First-principles data

Formula & Symmetry & Method & Calculated least direct gap [eV] & Calculated band gap with spin-orbit coupling [eV] \\
\hline
WMo2Se6 & Cmcm & HSE06 & 1.58 & 1.55 \\
Ba$_4$Bi$_2$RhIrO$_{10}$ & C2, monoclinic & r2SCAN & 0.58 & 0.24 \\